DFT results

PBE gives Al<sub>3</sub>N<sub>7</sub>Sc<sub>2</sub>Y<sub>2</sub> in R-3m a hole eff. mass (directional harmonic avg.) of 0.417 m_e. r²SCAN gives pyrochlore AgTaO3 in Fd-3m (+1.2% biaxial strain in the (110) plane) (remark: doubtful) a hole eff. mass (directional harmonic avg.) of 1.135 m_e. PBEsol gives Ge<sub>3</sub>O<sub>8</sub>Sn in Immm (+1.6% strain along [010], no Poisson relaxation) a hole eff. mass (directional harmonic avg.) of 1.332 m_e, a strain energy E<sub>s</sub> of 3.090 meV per atom and a uniaxial stress (tension positive) of 6.559 GPa. r²SCAN gives h-BN in P63/mmc (+1% uniaxial strain along [11-20]) (remark: doubtful) a hole eff. mass (directional harmonic avg.) of 1.003 m_e.